First-principles data

crystal & symmetry & case & functional & remark & result \\
\hline
AlAs (aluminum arsenide) & - & C$_{\mathrm{As}}$, in its lowest form at each charge & hybrid DFT (HSE06) & not checked against measurements & ΔV$_{rel}$ (q = -1, E$_F$ = E$_V$) -29.4 Å^3; Ω$_{rel}$ for q = -1 with E$_F$ at the conduction-band minimum -25.9 Å^3; slope of defect formation energy vs. (001) biaxial tensile strain, charge state -1, Fermi level at VBM 145 meV/%; strain derivative of the defect formation energy under uniaxial tension along [110], charge state -1, Fermi level at the VBM 71 meV/% \\
orthorhombic TiSi$_2$ (titanium disilicide) & #70 & vacant titanium site at a stacking fault lying in the (001) plane, with a shift of 1/4[110], axes b < a < c & DFT (r2SCAN) & - & relaxation volume far from the fault -3.4 Å^3 \\
beta-gallium oxide & #12 & Mo$_{\mathrm{Ga}}$, in its lowest form at each charge & DFT (r2SCAN) & not checked against measurements & ΔV$_{rel}$ (q = +1, E$_F$ = E$_V$) 4.9 Å^3; Ω$_{rel}$ for q = +1 with E$_F$ at the conduction-band minimum 12.1 Å^3 \\
zinc-blende GaP & F-43m & Ti on Ga's site, in its lowest form at each charge & DD-r2SCAN & not checked against measurements & ΔV$_{rel}$ (q = -1, E$_F$ = E$_V$) 7.1 Å^3; Ω$_{rel}$ for q = -1 with E$_F$ at the conduction-band minimum 9.9 Å^3; slope of defect formation energy vs. (001) biaxial tensile strain, charge state -1, Fermi level at VBM -46 meV/%; strain derivative of the defect formation energy under uniaxial tension along [110], charge state -1, Fermi level at the VBM -23 meV/% \\